Task: estimate the DFT-r2SCAN result for LiAlSi7As2 (P63mc, no. 186).
Answer: bulk modulus 65 GPa

Task: estimate the DFT-r2SCAN result for NiBe (Pm-3m, no. 221).
Answer: bulk modulus 199 GPa